DFT results

transition-state theory on rev-vdW-DF2//r2SCAN+rVV10 predicts that the reaction [C2H5S]* + HfCl4 → Cl* + [C2H5S]HfCl3 at a full inhibitor layer of diethyl disulfide (bound by Et2S2 → 2 C2H5S*; 2.5 per nm²) on clean (0001) surface of ruthenium (1.57 nm² supercell, gas pressure 10 Pa) (remark: not checked against measurements; no saddle was found; the products lie above the transition state; with estimated vibrations) has a decadic logarithm of the reaction probability per incident molecule at 250 °C of -9.6.
transition-state theory with Eckart tunneling on ωB97M-V//ωB97X-D3(BJ) predicts that the gas-phase ligand exchange Pt(CH3)2(cod) + BH3 → PtH(CH3)(cod) + BH2CH3 (cod: 1,5-cyclooctadiene) (remark: not checked against measurements; overstated, as the saddle lies below the reactants) has a decadic logarithm of the fraction of reactive collisions in the infinite-pressure limit at 100 °C of -3.3, a decadic logarithm of the fraction of reactive collisions in the infinite-pressure limit at 200 °C of -3.6, a decadic logarithm of the fraction of reactive collisions in the infinite-pressure limit at 300 °C of -3.8 and a decadic logarithm of the fraction of reactive collisions in the infinite-pressure limit at 400 °C of -3.9.
transition-state theory on rev-vdW-DF2//r2SCAN+rVV10 predicts that the reaction [C5H14NSi]* + MoO2Cl2 → Cl* + [C5H14NSi]MoO2Cl* at a full inhibitor layer of (dimethylamino)trimethylsilane (bound by SiMe3(NMe2) → SiC5H14N* + ½ H2; 2.0 per nm²) on clean (0001) surface of cobalt (1.47 nm² supercell, gas pressure 10 Pa) (remark: not checked against measurements; an upper limit; with estimated vibrations) has a decadic logarithm of the reaction probability per incident molecule at 400 °C of 0.0.
transition-state theory with Eckart tunneling on ωB97M-V//ωB97X-D3(BJ) predicts that the gas-phase oxidative addition Ir(acac)(CO)2 + CH4 → IrH(acac)(CH3)(CO)2 (acac: acetylacetonate) (remark: this method missed its lab check on rates; may be far slower at low pressure) has a decadic logarithm of the fraction of reactive collisions in the infinite-pressure limit at 100 °C of -26.0, a decadic logarithm of the fraction of reactive collisions in the infinite-pressure limit at 200 °C of -21.2, a decadic logarithm of the fraction of reactive collisions in the infinite-pressure limit at 300 °C of -18.0 and a decadic logarithm of the fraction of reactive collisions in the infinite-pressure limit at 400 °C of -15.8.
transition-state theory with Eckart tunneling on ωB97M-V//ωB97X-D3(BJ) predicts that the gas-phase protolysis WH2Cp2 + N2H4 → WH(NH2NH)Cp2 + H2 (remark: this method missed its lab check on rates) has a decadic logarithm of the fraction of reactive collisions in the infinite-pressure limit at 100 °C of -40.7, a decadic logarithm of the fraction of reactive collisions in the infinite-pressure limit at 200 °C of -33.1, a decadic logarithm of the fraction of reactive collisions in the infinite-pressure limit at 300 °C of -28.2 and a decadic logarithm of the fraction of reactive collisions in the infinite-pressure limit at 400 °C of -24.6.
transition-state theory with Eckart tunneling on ωB97M-V//ωB97X-D3(BJ) predicts that the gas-phase reaction HfCl4 + SiF(OSiH3)3 → HfCl3F + SiCl(OSiH3)3 (second reactant: a molecular model of a fluoride; surface modeled: silica) (remark: not checked against measurements; another of the model's groups binds in the highest saddle, which may lie too low) has a decadic logarithm of the fraction of reactive collisions in the infinite-pressure limit at 100 °C of -12.3, a decadic logarithm of the fraction of reactive collisions in the infinite-pressure limit at 200 °C of -11.1, a decadic logarithm of the fraction of reactive collisions in the infinite-pressure limit at 300 °C of -10.4 and a decadic logarithm of the fraction of reactive collisions in the infinite-pressure limit at 400 °C of -9.8.
transition-state theory with Eckart tunneling on ωB97M-V//ωB97X-D3(BJ) gives the gas-phase silylation IrCp(CO)2 + SiH4 → Ir(SiH3)(CO)2 + CpH (remark: not checked against measurements; a lower saddle may exist) a decadic logarithm of the fraction of reactive collisions in the infinite-pressure limit at 100 °C of -21.3, a decadic logarithm of the fraction of reactive collisions in the infinite-pressure limit at 200 °C of -17.7, a decadic logarithm of the fraction of reactive collisions in the infinite-pressure limit at 300 °C of -15.3 and a decadic logarithm of the fraction of reactive collisions in the infinite-pressure limit at 400 °C of -13.7.
transition-state theory on optB88-vdW//r2SCAN+rVV10 predicts that the reaction MoCl5 → MoCl4* + Cl* at a full inhibitor layer of diethyl disulfide (bound by Et2S2 → 2 C2H5S*; 2.6 per nm²) on bare Mo(110) (1.54 nm² cell, gas at 10 Pa) (remark: not checked against measurements; an upper limit; the inhibitors move aside, over an unknown barrier; with estimated vibrations) has a decadic logarithm of the reaction probability per incident molecule at 400 °C of 0.0.
transition-state theory with Eckart tunneling on ωB97M-V//ωB97X-D3(BJ) predicts that the gas-phase reaction CH3C(O)OH + Si(NH2)4 → NH3 + Si(NH2)3(OC(O)(CH3)) (second reactant: a molecular model of an amino group; surface modeled: silicon nitride) (remark: not checked against measurements; overstated, as the saddle lies below the reactants) has a decadic logarithm of the fraction of reactive collisions in the infinite-pressure limit at 100 °C of -3.4, a decadic logarithm of the fraction of reactive collisions in the infinite-pressure limit at 200 °C of -3.9, a decadic logarithm of the fraction of reactive collisions in the infinite-pressure limit at 300 °C of -4.2 and a decadic logarithm of the fraction of reactive collisions in the infinite-pressure limit at 400 °C of -4.5.
transition-state theory on rev-vdW-DF2//r2SCAN+rVV10 gives the reaction [C2H3O2]* + Ru(PhEt)(Et-chd) → [C2H3O2]Ru(PhEt)* + Et-chd (Ru(PhEt)(Et-chd) = (1-ethyl-1,4-cyclohexadiene)(ethylbenzene)ruthenium) at a full inhibitor layer of acetic acid (bound by AcOH + NH2* → C2H3O2* + NH3; 4.3 per nm²) on amorphous Si<sub>3</sub>N<sub>4</sub>, surface groups: 4.3 NH<sub>2</sub>/nm² + 4.3 NH/nm² (1.16 nm² supercell, gas pressure 10 Pa) (remark: not checked against measurements; from a constrained structure, not a true saddle; its edge-sharing tetrahedra may be unusually reactive; one patch of a glass that a learned potential made; the products lie above the transition state; the slab has a lower form; with estimated vibrations) a decadic logarithm of the reaction probability per incident molecule at 250 °C of -21.3.
transition-state theory with Eckart tunneling on ωB97M-V//ωB97X-D3(BJ) predicts that the gas-phase reaction Si(CH3)3(NHSi(CH3)3) + Si(OH)2(OSiH3)2 → Si(CH3)3(OSi(OH)(OSiH3)2) + Si(CH3)3(NH2) (second reactant: a molecular model of a geminal silanol; surface modeled: silica) (remark: not checked against measurements) has a decadic logarithm of the fraction of reactive collisions in the infinite-pressure limit at 100 °C of -16.5, a decadic logarithm of the fraction of reactive collisions in the infinite-pressure limit at 200 °C of -14.9, a decadic logarithm of the fraction of reactive collisions in the infinite-pressure limit at 300 °C of -13.9 and a decadic logarithm of the fraction of reactive collisions in the infinite-pressure limit at 400 °C of -13.2.
transition-state theory on r2SCAN+rVV10 predicts that the reaction O-H* + Ru(EtCp)2 → O-Ru(EtCp)* + EtCpH (Ru(EtCp)2 = bis(ethylcyclopentadienyl)ruthenium) at a full inhibitor layer of bis(dimethylamino)dimethylsilane (bound by SiMe2(NMe2)2 + H* → SiC4H12N* + C2H7N; 2.0 per nm²) on amorphous TiO<sub>2</sub> with 4.1×10¹⁴ OH/cm² (1.46 nm² supercell, gas pressure 10 Pa) (remark: not checked against measurements; no saddle was found; one patch of a glass that a learned potential made; the products lie above the transition state; with estimated vibrations) has a decadic logarithm of the reaction probability per incident molecule at 250 °C of -18.8.
transition-state theory on optB88-vdW//r2SCAN+rVV10 predicts that the reaction Mo(PhEt)2 → C16H19Mo* + H* (by C-H scission; Mo(PhEt)2 = bis(ethylbenzene)molybdenum) at a full inhibitor layer of bis(dimethylamino)dimethylsilane (bound by SiMe2(NMe2)2 → SiC4H12N* + C2H6N*; 1.3 per nm²) on clean (110) surface of tungsten (1.48 nm² supercell, gas pressure 10 Pa) (remark: not checked against measurements; a structure isn't fully relaxed; the inhibitors move aside, over an unknown barrier; with estimated vibrations) has a decadic logarithm of the reaction probability per incident molecule at 250 °C of -9.0.
transition-state theory with Eckart tunneling on ωB97M-V//ωB97X-D3(BJ) gives the gas-phase oxidative addition Rh(C2H4)(acac) + Si2H6 → Rh(C2H4)(SiH3)2(acac) (acac: acetylacetonate) (remark: this method missed its lab check on rates; in ωB97M-V at 300 °C it's limited by collisions, so only an upper bound; overstated, as the saddle lies below the reactants; may be far slower at low pressure) a decadic logarithm of the fraction of reactive collisions in the infinite-pressure limit at 100 °C of 0.0, a decadic logarithm of the fraction of reactive collisions in the infinite-pressure limit at 200 °C of 0.0, a decadic logarithm of the fraction of reactive collisions in the infinite-pressure limit at 300 °C of 0.0 and a decadic logarithm of the fraction of reactive collisions in the infinite-pressure limit at 400 °C of 0.0.
transition-state theory on HSE06-D3(BJ)//r2SCAN+rVV10 predicts that the reaction Mo(C6H6)2 → Mo(C6H6)* + C6H6 on amorphous WO3 with 4.1 OH per nm² (a model of tungsten's native oxide) (1.46 nm² cell, gas at 10 Pa) (remark: r2SCAN+rVV10 missed its lab check on sticking probabilities; a lower path may exist; a structure isn't fully relaxed; an upper limit; from a constrained structure, not a true saddle; its electronic state is in doubt; may be too low, as electrons probably enter the slab's coarsely sampled conduction band; one patch of a glass that a learned potential made; with estimated vibrations) has a decadic logarithm of the reaction probability per incident molecule at 250 °C of -5.7.
transition-state theory on rev-vdW-DF2//r2SCAN+rVV10 gives the reaction Ru(dmbd)(CO)3 → Ru(CO)3* + dmbd* (Ru(dmbd)(CO)3 = tricarbonyl(2,3-dimethylbutadiene)ruthenium) at a full inhibitor layer of pyridine (bound by pyridine → C5H4N* + ½ H2; 4.5 per nm²) on bare TiN(100) (1.78 nm² cell, gas at 10 Pa) (remark: not checked against measurements; from a constrained structure, not a true saddle; with estimated vibrations) a decadic logarithm of the reaction probability per incident molecule at 250 °C of -64.1.
transition-state theory with Eckart tunneling on ωB97M-V//ωB97X-D3(BJ) gives Al(CH<sub>3</sub>)<sub>2</sub>Cl + SiH<sub>2</sub> → Al(SiH<sub>2</sub>Cl)(CH<sub>3</sub>)<sub>2</sub> (insertion, gas phase) (remark: this method missed its lab check on rates; in ωB97M-V at 300 °C it's limited by collisions, so only an upper bound; overstated, as the saddle lies below the reactants; may be far slower at low pressure) a decadic logarithm of the fraction of reactive collisions in the infinite-pressure limit at 100 °C of 0.0, a decadic logarithm of the fraction of reactive collisions in the infinite-pressure limit at 200 °C of 0.0, a decadic logarithm of the fraction of reactive collisions in the infinite-pressure limit at 300 °C of 0.0 and a decadic logarithm of the fraction of reactive collisions in the infinite-pressure limit at 400 °C of 0.0.
transition-state theory with Eckart tunneling on ωB97M-V//ωB97X-D3(BJ) gives ligand exchange between Co(CH<sub>2</sub>CHCH<sub>2</sub>)(CO)<sub>3</sub> and SiH<sub>3</sub>N(CH<sub>3</sub>)<sub>2</sub> to give Co(N(CH<sub>3</sub>)<sub>2</sub>)(CO)<sub>3</sub> and SiH<sub>3</sub>CH<sub>2</sub>CHCH<sub>2</sub> in the gas phase (remark: not checked against measurements; needs a change of spin, so may be far slower) a log10 reaction probability per collision (100 °C, triplet channel, high-pressure limit) of -28.1, a log10 reaction probability per collision (200 °C, triplet channel, high-pressure limit) of -23.2, a log10 reaction probability per collision (300 °C, triplet channel, high-pressure limit) of -20.0 and a log10 reaction probability per collision (400 °C, triplet channel, high-pressure limit) of -17.8.
transition-state theory with Eckart tunneling on ωB97M-V//ωB97X-D3(BJ) gives the gas-phase reaction CoCp(CO) + Si(OH)(CH3)(OSiH3)2 → CoH(OSi(CH3)(OSiH3)2)Cp(CO) (second reactant: a molecular model of a silanol beside a methyl; surface modeled: a low-k organosilicate) (remark: not checked against measurements; needs a change of spin, so may be far slower) a log10 of the per-collision reaction probability for the singlet pathway at 100 °C in the high-pressure limit of -19.7, a log10 of the per-collision reaction probability for the singlet pathway at 200 °C in the high-pressure limit of -17.4, a log10 of the per-collision reaction probability for the singlet pathway at 300 °C in the high-pressure limit of -15.9 and a log10 of the per-collision reaction probability for the singlet pathway at 400 °C in the high-pressure limit of -14.7.
transition-state theory with Eckart tunneling on ωB97M-V//ωB97X-D3(BJ) gives the gas-phase reaction Nb((CH<sub>3</sub>)<sub>3</sub>CN)(N(CH<sub>3</sub>)<sub>2</sub>)3 + SiH<sub>4</sub> → Nb((CH<sub>3</sub>)<sub>3</sub>CNH)(N(CH<sub>3</sub>)<sub>2</sub>)3(SiH<sub>3</sub>) (remark: not checked against measurements; may be far slower at low pressure) a decadic logarithm of the fraction of reactive collisions in the infinite-pressure limit at 100 °C of -21.8, a decadic logarithm of the fraction of reactive collisions in the infinite-pressure limit at 200 °C of -18.1, a decadic logarithm of the fraction of reactive collisions in the infinite-pressure limit at 300 °C of -15.6 and a decadic logarithm of the fraction of reactive collisions in the infinite-pressure limit at 400 °C of -13.7.
transition-state theory on HSE06-D3(BJ)//r2SCAN+rVV10 predicts that the reaction MoO2Br* + H2 → MoHO2* + HBr on amorphous SiO<sub>2</sub> with 4.1 OH nm⁻² after the reaction O-H* + MoO<sub>2</sub>Br<sub>2</sub> → O-MoO<sub>2</sub>Br* + HBr (1.45 nm² supercell, gas pressure 10 Pa) (remark: not checked against measurements; no saddle was found; one patch of a glass that a learned potential made; the reference surface relaxed to a lower form; the slab has a lower form) has a decadic logarithm of the reaction probability per incident molecule at 250 °C of -12.6.
transition-state theory on r2SCAN+rVV10 gives the reaction O-H* + MoCl5 → O-MoCl4* + HCl at a full inhibitor layer of ethanol (bound by EtOH + OH* → C2H5O* + H2O; 5.9 per nm²), less one molecule per cell, on amorphous HfO<sub>2</sub> with 6.7×10¹⁴ OH/cm² (1.19 nm² supercell, gas pressure 10 Pa) (remark: not checked against measurements; from a constrained structure, not a true saddle; one patch of a glass that a learned potential made; with estimated vibrations) a decadic logarithm of the reaction probability per incident molecule at 400 °C of -4.0.
transition-state theory with Eckart tunneling on ωB97M-V//ωB97X-D3(BJ) gives the oxidative addition RhCl(CO)<sub>2</sub>(g) + Si<sub>2</sub>H<sub>6</sub>(g) → Rh(SiH<sub>3</sub>)<sub>2</sub>Cl(CO)<sub>2</sub>(g) (remark: this method missed its lab check on rates; in ωB97M-V at 300 °C it's limited by collisions, so only an upper bound; overstated, as the saddle lies below the reactants; may be far slower at low pressure) a decadic logarithm of the fraction of reactive collisions in the infinite-pressure limit at 100 °C of 0.0, a decadic logarithm of the fraction of reactive collisions in the infinite-pressure limit at 200 °C of 0.0, a decadic logarithm of the fraction of reactive collisions in the infinite-pressure limit at 300 °C of -0.1 and a decadic logarithm of the fraction of reactive collisions in the infinite-pressure limit at 400 °C of -0.3.
transition-state theory on optB88-vdW//r2SCAN+rVV10 predicts that the reaction OH* + BuSH → SBu* + H2O (BuSH = butanethiol) on hydroxylated hexagonal La2O3(0001), with 10.0 OH per nm² (1.20 nm² cell, gas at 10 Pa) (remark: r2SCAN+rVV10 missed its lab check on sticking probabilities; an upper limit; no saddle was found; the slab has a lower form; the surface has many forms, and lower ones may exist) has a decadic logarithm of the reaction probability per incident molecule at 250 °C of -0.2.